According to r2SCAN meta-GGA, Sn₄PbMgSe₆ (space group P2/m) (strained +2.4% in shear between [001] and [010]) has an energy relative to the unstrained cell of 1.885 meV/atom and a shear stress of 0.941 GPa.

At the r2SCAN meta-GGA level, AgLi₃Cl₄ (space group R3m) shows a calculated band gap of 3.19 eV.